Sc2Ta3Ge4 (P21/c), (110) surface
functional: r²SCAN
surface energy per unit area: 1.96 J/m²

Sr3Ni4As4 (Immm)
functional: r2SCAN+rVV10
theoretical density: 6.50 g/cm³
decomposition energy (negative if stable): 192 meV/atom
atomisation energy per atom: 4.08 eV/atom
DOS(EF): 0.46 per eV per atom

Hf2Ta2C3 (31-1) surface (C2/m, no. 12)
functional: r²SCAN
remark: on (31−1), next to Hf and Ta
r²SCAN co-adsorption energy of adjacent H2 fragments: -0.95 eV

AgCuZnGeTe4 (110) surface (I-4, no. 82)
functional: r²SCAN
remark: on (110), next to Ge and Te
r²SCAN co-adsorption energy of adjacent H2 fragments: 0.55 eV

Ca2MnF6 (P42/mnm, no. 136)
functional: r2SCAN+U
remark: the magnetic order is undecided
maximum on-site magnetic moment: 4.29 μ_B
spontaneous magnetization: 0.43 T
FM stabilisation energy against the most favourable competing order: 0.0 meV per magnetic atom

Mo4Cr3 (I4/mmm, no. 139)
functional: r²SCAN
mean atomic volume: 14.4 A^3/atom

rocksalt ZrN (Fm-3m, no. 225)
functional: r2SCAN, Reuss's bound at 300 K
BR (300 K, r2SCAN): 253.8 GPa
expt.: bulk modulus 248 GPa

Ca3Ga4O9 (P-1), carriers: electrons
functional: HSE06
smallest principal electron effective mass (HSE06): 0.38 m₀
HSE06 electron effective mass along the heaviest direction: 0.41 m₀
assured HSE06 electron DOS effective mass: 0.40 m₀
electron complexity factor (HSE06): 1
assured electron complexity factor (HSE06): 1
minimum vertical separation between the two lowest conduction bands near the CBM (HSE06): 2.04 eV

SrCrTeO6 (C2, no. 5)
functional: r2SCAN+U
shear modulus: 46 GPa
Young's modulus: 121 GPa

SrZrN2 (R-3m)
functional: the study of doping limits (r2SCAN, against HSE06's band edges)
n-type dopability limit below the conduction-band minimum (CBM): -1.20 eV
p-type pinning level E_pin − E_VBM: 0.66 eV

Hf2CS MAX phase (P63/mmc)
functional: r2SCAN+rVV10
bulk modulus K: 188 GPa

Ag2CuFeO4 (P2/m, no. 10)
functional: r2SCAN+U
maximum on-site magnetic moment: 3.73 μ_B
spontaneous magnetization: 0.00 T
spin polarization ratio at the Fermi energy (absolute value): 0.00 %
FM stabilisation energy against the most favourable competing order: -5.8 meV per magnetic atom

K2Ga4O7 (P-31m, no. 162)
functional: G0W0@r2SCAN
bandgap calculated with G0W0: 5.84 eV

La4YTe7 (001) surface (Cm, no. 8)
functional: RPBE
RPBE adsorption energy of OH: -1.52 eV
ΔE_H* − ΔE_OH* from RPBE: 1.36 eV

NaCl-type RuH
functional: RPA on RPBE's orbitals, for r2SCAN's lowest face
E_surf (RPA): 2.05 J/m²

Ba2CaMoO6 (Fm-3m)
functional: HSE06
theoretical smallest direct gap: 3.53 eV

Mn5Co3 (Im-3m)
functional: r²SCAN
maximum on-site magnetic moment: 3.30 μ_B
spontaneous magnetization: 1.67 T
spin polarization ratio at the Fermi energy (absolute value): 43 %
FM stabilisation energy against the most favourable competing order: -183 meV per magnetic atom

tetradymite-type Bi2Te2Se
functional: optB86b-vdW
theoretical density: 7.62 g/cm³
decomposition energy (negative if stable): -11 meV/atom
expt.: density 8.08 g/cm³ (kawazulite, calculated from X-ray cell)

Ba2MnTiO6 (R-3m, no. 166)
functional: r²SCAN
shear modulus: 79 GPa
Young's modulus: 201 GPa

PbSe2 (I4/mcm, no. 140)
functional: PBEsol
shear modulus: 21 GPa
Young's modulus: 55 GPa

Y2NiGa (P21/m), compare: elements
functional: PBEsol
GGA-PBEsol bandgap Eg: 0.00 eV

Y3Fe2Ga3O12 (Ia-3d)
functional: r²SCAN
theoretical density: 5.52 g/cm³
decomposition energy (negative if stable): 10 meV/atom
atomisation energy per atom: 5.92 eV/atom

Ni2Si (I4/mmm, no. 139)
functional: r²SCAN
theoretical density: 6.63 g/cm³
decomposition energy (negative if stable): 145 meV/atom
atomisation energy per atom: 5.04 eV/atom
DOS(EF): 0.39 per eV per atom
expt.: Ni2Si (δ, Pnma): density 7.27 g/cm³

Zn8Al15CrO32 (R-3m, no. 166)
functional: r2SCANh
remark: the magnetic order is undecided
maximum on-site magnetic moment: 2.45 μ_B
spontaneous magnetization: 0.07 T